DFT results

1. GaGeSb (space group R-3m): DFT (r2SCAN) ΔHf -0.06 eV atom⁻¹
2. Ag4SnSb (space group P4/mmm): PET-MAD-S 1.6 (machine-learned potential) ΔHf 0.11 eV atom⁻¹
3. B5P4Sb (space group Imm2): r²SCAN+D3(BJ) (remark: doubtful: it includes the strain energy of another functional's geometry) ΔHf -0.27 eV atom⁻¹
4. SnCdS2 (space group R-3m): DFT-LDA ΔHf -0.55 eV atom⁻¹
5. MnLi5 (space group Cmmm): AM05 (remark: not the ground state; doubtful: it includes the strain energy of another functional's geometry) ΔHf 0.31 eV atom⁻¹
6. CsYIn2Br6 (space group R3): optB86b-vdW (remark: doubtful: it includes the strain energy of another functional's geometry) ΔHf -1.63 eV atom⁻¹
7. Pb4HgSSe4 (space group R3m): hybrid DFT (HSE06) ΔHf -0.38 eV atom⁻¹
8. Sc3PtIn2 (space group P4/mmm): DFT (PBEsol) ΔHf -0.74 eV atom⁻¹
9. ordered CsBr0.75I0.25 (space group Cmmm): WC (remark: doubtful: it includes the strain energy of another functional's geometry) ΔHf -1.85 eV atom⁻¹
10. WRh2 (space group Immm): DFT (r2SCAN) ΔHf -0.18 eV atom⁻¹
11. Zr3S4Se2 (space group Cm): DFT-LDA ΔHf -1.64 eV atom⁻¹
12. ordered KSn0.5Ge0.5Te2 (space group Fmm2): DFT (PBEsol) ΔHf -0.36 eV atom⁻¹
13. In3AlSb4 (space group R3m): PET-MAD-S 1.6 (machine-learned potential) ΔHf -0.23 eV atom⁻¹
14. ordered Zr0.5Ti0.5ZnSi2 (space group P4mm): hybrid DFT (HSE06) ΔHf -0.41 eV atom⁻¹
15. TaNbW2 (space group Imm2): hybrid DFT (HSE06) (remark: doubtful: it includes the strain energy of another functional's geometry) ΔHf -0.08 eV atom⁻¹
16. BaPd3Au2 (space group P6/mmm): hybrid DFT (HSE06) (remark: doubtful: it includes the strain energy of another functional's geometry) ΔHf -0.56 eV atom⁻¹
17. Li2RbPSeS3 (space group Cm): r²SCAN+D4 ΔHf -1.11 eV atom⁻¹
18. Mo4ZnSiC2 (space group P-6m2): hybrid DFT (HSE06) ΔHf -0.10 eV atom⁻¹
19. Cs5CuSbAs (space group R3m): PET-OMat-S (machine-learned potential) ΔHf -0.32 eV atom⁻¹
20. Sc2Pd2PBiO2 (space group P4mm): hybrid DFT (HSE06) ΔHf -1.79 eV atom⁻¹
21. MnAs2 (space group Pnnm): hybrid DFT (HSE06) (remark: doubtful: the cell isn't fully relaxed) ΔHf 0.07 eV atom⁻¹
22. ordered BeMgS0.5Te1.5 (space group P-4m2): MS0 ΔHf -0.72 eV atom⁻¹
23. HRhSe2 (space group Pmn21): rVV10 ΔHf -0.19 eV atom⁻¹
24. LaCu2Al (space group P63/mmc): DFT (r2SCAN) ΔHf -0.34 eV atom⁻¹
25. ordered CdS0.6Te0.4 (space group R3m): AM05 (remark: doubtful: it includes the strain energy of another functional's geometry) ΔHf -0.47 eV atom⁻¹
26. Ba2MgSe3 (space group Immm): DFT (PBEsol) ΔHf -1.68 eV atom⁻¹
27. stannite-type Cu2HgSnSe4: optPBE-vdW ΔHf -0.25 eV atom⁻¹
28. Nb2Mo2CN3 (space group Pm): DFT (PBEsol) ΔHf -0.84 eV atom⁻¹
29. Sc2Ag3 (space group I4/mmm): rev-vdW-DF2 ΔHf -0.30 eV atom⁻¹
30. Cs2InGaSe4 (space group C2): DFT (r2SCAN) ΔHf -1.14 eV atom⁻¹
31. NaLiMgS2 (space group P3m1): r²SCAN+D3(BJ) ΔHf -1.60 eV atom⁻¹
32. Cd2HgSTe2 (space group P3m1): MS-PBEl ΔHf -0.38 eV atom⁻¹